DFT results

SevenNet-0 (machine-learned potential) predicts that Ba2 O6 Se1 Zn1 in Fm-3m (uniaxial strain ε = -1.2% along [001]) has an average volume per atom of 13.7 Å³ per atom.